Simulation summary

strained cells' stresses (r²SCAN+rVV10) run on triclinic Pb₄AsP₃ (P1̄) finished: longitudinal modulus, as AMSET was given it = 47 GPa
strained cells' stresses (r²SCAN+rVV10) run on trigonal TmTh₂Pt₂AgSn₃ (P3m1), temperature: 300, carriers: holes, doping: 19 finished: longitudinal modulus, as AMSET was given it = 166 GPa
strained cells' stresses (r²SCAN+rVV10) run on tetragonal Tl₂In₂Ga₂Te₉ (P4̄), temperature: 600, bands: hse06, carriers: electrons, doping: 19 finished: longitudinal modulus, as AMSET was given it = 46 GPa
strained cells' stresses (r²SCAN+rVV10) run on CuAu3Ga3AlTe8 (P-4), temperature: 600, bands: hse06, carriers: holes, doping: 19 finished: longitudinal modulus, as AMSET was given it = 87 GPa
strained cells' stresses (r²SCAN) run on Ag2InGaTe2Se2 (Pc) finished: longitudinal modulus, as AMSET was given it = 68 GPa
strained cells' stresses (r²SCAN) run on Sc5Pt2Au3Sn3Sb2 (Imm2), temperature: 300, bands: hse06, carriers: holes, doping: 19 finished: longitudinal modulus, as AMSET was given it = 179 GPa
strained cells' stresses (r²SCAN+rVV10) run on AuGaSe2 (Ibam), temperature: 600, bands: hse06, carriers: holes, doping: 19 finished: longitudinal modulus, as AMSET was given it = 53 GPa
strained cells' stresses (r²SCAN+rVV10) run on RbGaSb4 (Pnma), temperature: 300, bands: hse06, carriers: holes, doping: 19 finished: longitudinal modulus, as AMSET was given it = 50 GPa
strained cells' stresses (r²SCAN) run on rhombohedral In₆TeO₁₂ (R3̄), temperature: 900, bands: hse06, carriers: electrons, doping: 19 finished: longitudinal modulus, as AMSET was given it = 258 GPa
strained cells' stresses (r²SCAN) run on tetragonal LuCu₂InTe₄ (I4̄), temperature: 600, bands: hse06, carriers: holes, doping: 19 finished: longitudinal modulus, as AMSET was given it = 66 GPa
strained cells' stresses (r²SCAN) run on titanium dioxide-II (Pbcn), temperature: 300, bands: hse06, carriers: holes, doping: 19 finished: longitudinal modulus, as AMSET was given it = 354 GPa
strained cells' stresses (r²SCAN+rVV10) run on CaPb3Te4 (Pm-3m), temperature: 600, bands: hse06, carriers: holes, doping: 19 finished: longitudinal modulus, as AMSET was given it = 78 GPa
strained cells' stresses (r²SCAN) run on monoclinic YScTe₂Se₂ (P2₁/c), temperature: 600, bands: hse06, carriers: electrons, doping: 19 finished: longitudinal modulus, as AMSET was given it = 74 GPa
strained cells' stresses (r²SCAN) run on In4Se3 (Pnnm), temperature: 600, bands: hse06, carriers: holes, doping: 19 finished: longitudinal modulus, as AMSET was given it = 50 GPa
strained cells' stresses (r²SCAN) run on cubic NbFeSb (niobium iron antimonide) (F4̄3m) finished: longitudinal modulus, as AMSET was given it = 298 GPa
strained cells' stresses (r²SCAN) run on rhombohedral Cd₂SnGeO₆ (R3), temperature: 300, bands: hse06, carriers: electrons, doping: 19 finished: longitudinal modulus, as AMSET was given it = 232 GPa
strained cells' stresses (r²SCAN) run on tetragonal Ag₂CdGeS₄ (P4̄2m), temperature: 900, bands: hse06, carriers: holes, doping: 19 finished: longitudinal modulus, as AMSET was given it = 82 GPa
strained cells' stresses (r²SCAN+rVV10) run on monoclinic BaSe₂ (barium diselenide) (C2/c), temperature: 600, bands: hse06, carriers: electrons, doping: 19 finished: longitudinal modulus, as AMSET was given it = 53 GPa
strained cells' stresses (r²SCAN) run on tetragonal BaGe₂As₂ (P4₂mc), temperature: 300, bands: hse06, carriers: holes, doping: 19 finished: longitudinal modulus, as AMSET was given it = 91 GPa
strained cells' stresses (r²SCAN+rVV10) run on trigonal Mg₃AsP (P3m1), temperature: 900, bands: hse06, carriers: electrons, doping: 19 finished: longitudinal modulus, as AMSET was given it = 101 GPa
strained cells' stresses (r²SCAN+rVV10) run on trigonal Cd₃Te₂S (P3m1) finished: longitudinal modulus, as AMSET was given it = 66 GPa
strained cells' stresses (r²SCAN+rVV10) run on trigonal CsNa₂Sn₃Sb₃ (P3m1), temperature: 600, bands: hse06, carriers: electrons, doping: 19 finished: longitudinal modulus, as AMSET was given it = 47 GPa
strained cells' stresses (r²SCAN) run on MgZn3Sb4 (P21), temperature: 900, bands: hse06, carriers: holes, doping: 19 finished: longitudinal modulus, as AMSET was given it = 88 GPa
strained cells' stresses (r²SCAN) run on Ca3Mg2Cu2As4 (P-3m1) finished: longitudinal modulus, as AMSET was given it = 123 GPa